zinc-blende InP (F-43m), Cl on P's site, neutral, Cl relaxed off the site, like an interstitial beside a vacancy by DFT-r2SCAN → d(Cl–In) for the 2 closest In neighboring Cl or its starting site 2.60 Å, Cl–In distance (3rd to 4th nearest In among the neighbors of Cl and of its initial site) 3.13 Å